First-principles data

1. reaction Ir(MeCp)(cod)* → Ir(cyclo[C(CH2)CHCHCHCH])(cod)* + H* on Ir(211), cod: 1,5-cyclooctadiene: rev-vdW-DF2 (remark: this method puts whole depositions too far uphill) reaction energy (each species adsorbed separately) -1.01 eV